Simulation summary

Q: What does RPA@r²SCAN give for ordered Mo2Si0.5Ge0.5 [I422]?
A: The ΔH_mix relative to Mo2Si (I4/mcm) and Mo2Ge (I4/mcm) is 8.232 meV atom⁻¹.